Simulation summary

1. vacancy-ordered double perovskite Rb2SnCl6 in Fm-3m: PBEsol B_0 13 GPa
2. TiNb₃Li₄ in Im-3m: PBEsol B_0 87 GPa
3. theta-Al2O3 in C2/m: PET-OMAD-S (machine-learned potential) B_0 186 GPa [measured: Al2O3 (corundum, R-3c): bulk modulus 257 GPa]
4. ScGaAlInO₆ in R3: MACE-MPA-0 (machine-learned potential) B_0 185 GPa
5. Cs₃BiSbBr₉ in P3m1: PBEsol B_0 12 GPa
6. Na₃AgI₄ in P-43m: RPBE B_0 12 GPa
7. ordered AlAs₀.₂₅P₀.₇₅ in P-43m: GFN1-xTB (tight binding) B_0 70 GPa
8. Nb₂Cr₂CN in P4mm: PET-OMat-S (machine-learned potential) B_0 252 GPa